FeCoRuGe (F-43m)
functional: r2SCAN
K0: 224 GPa